Calculated properties

Task: estimate the r²SCAN result for selenium incorporated on the oxygen sublattice (Se_O) in Bi₂O₂Te [No. 139] (substituted fraction x = 1/10).
Answer: lattice parameter along the a axis 4.095 angstrom, c lattice constant 13.02 angstrom, avg. dopant–NN distance (4 neighbors) 2.787 angstrom and change in cell volume per atom 7.341 %

When YRu4Sn6 (I-42m) is measured, a = 6.84, c = 9.786 Å.
Q: What does r²SCAN give for YRu₄Sn₆ [No. 121]?
A: The lattice parameter along the a axis is 6.867 angstrom and the c lattice constant is 9.799 angstrom.

Task: estimate the r²SCAN result for TaMoRh₃Co₃ [No. 187].
Answer: lattice parameter along the a axis 5.343 angstrom and c lattice constant 4.271 angstrom

Q: What does r²SCAN give for zirconium incorporated on the indium sublattice (Zr_In) in AgCd₂InSe₄ [No. 121] (substituted fraction x = 1/4)?
A: The lattice parameter along the a axis is 6.143 angstrom, the c lattice constant is 12.15 angstrom, the avg. dopant–NN distance (4 neighbors) is 2.581 angstrom and the change in cell volume per atom is 0.696 %.

Task: estimate the r²SCAN result for V₃Cr₃Ge₂ [No. 155].
Answer: lattice parameter along the a axis 6.544 angstrom, c lattice constant 8.031 angstrom, calculated density 7.593 g/cc, mean nearest-neighbour (NN) spacing 2.383 angstrom and average nearest-neighbor distance around V (CN = 14) 2.691 angstrom

Q: What does HSE06 give for H₂MnAsO₅ [No. 15] (remark: not the ground state)?
A: The lattice parameter along the a axis is 6.980 angstrom, the cell length b is 7.919 angstrom and the c lattice constant is 7.528 angstrom.

Task: estimate the HSE06 result for K₂Se₅ [No. 12].
Answer: lattice parameter along the a axis 10.62 angstrom, cell length b 8.397 angstrom, c lattice constant 5.137 angstrom, calculated density 3.776 g/cc, mean nearest-neighbour (NN) spacing 2.684 angstrom and angle β between the conventional lattice vectors a and c 114.7 degrees

Q: What does r²SCAN give for arsenic incorporated on the oxygen sublattice (As_O) in double perovskite Sr₂CoNbO₆ [No. 225] (substituted fraction x = 1/24)?
A: The lattice parameter along the a axis is 8.044 angstrom, the avg. dopant–NN distance (2 neighbors) is 1.972 angstrom and the change in cell volume per atom is 11.24 %.

Task: estimate the PBEsol result for CdHg₃S₂Te₂ [No. 38].
Answer: lattice parameter along the a axis 4.382 angstrom, cell length b 8.759 angstrom and c lattice constant 12.34 angstrom

Q: What does r²SCAN give for WAlC₂ [No. 156]?
A: The lattice parameter along the a axis is 3.308 angstrom and the c lattice constant is 5.324 angstrom.

Task: estimate the r²SCAN result for nitrogen incorporated on the carbon sublattice (N_C) in La₅Pb₃C [No. 193] (substituted fraction x = 1/4).
Answer: lattice parameter along the a axis 9.555 angstrom, c lattice constant 7.045 angstrom, avg. dopant–NN distance (6 neighbors) 2.668 angstrom and change in cell volume per atom -0.752 %

Task: estimate the r²SCAN+D3(BJ) result for antimony incorporated on the tellurium sublattice (Sb_Te) (site 2 of 4) in Hf₄ZrSe₆Te₄ [No. 156] (substituted fraction x = 1/12).
Answer: lattice parameter along the a axis 3.827 angstrom, c lattice constant 32.38 angstrom, avg. dopant–NN distance (3 neighbors) 2.904 angstrom and change in cell volume per atom -0.431 %